{"compound": "defect complex of an oxygen vacancy and an added fluorine atom near the a-HfO2/a-Al2O3 heterointerface", "system": "d_int = 1.9 Å (in a-HfO2, from interface #1)", "method": "HISS", "remark": "one site in one model; a nearby site is lower; a lower state of another sort isn't counted; not checked against measurements", "energy released on binding a free F atom, with the defect in charge state +1 both before and after [eV]": 7.24}
{"compound": "breakdown of SiH(CH3)3* into SiH(CH3)2* and CH3* on an Ru(0001) surface carrying a preadsorbed Cl layer of 5.9 atoms per nm²", "system": "1.02 nm² of surface per periodic cell", "method": "harmonic transition-state theory on r2SCAN+rVV10//rev-vdW-DF2", "remark": "the same calculation in rev-vdW-DF2 missed its lab check on clean surfaces' barriers; the barrier may be too high, as the path starts above the reactants' lowest state; any barrier to entering the layer is left out; only an estimate, as no saddle converged; may be too fast, as any rise to the separated fragments isn't counted", "log10(s_r) at 300 °C, with s_r the reactive sticking coefficient without blocking by the layer": -3.9}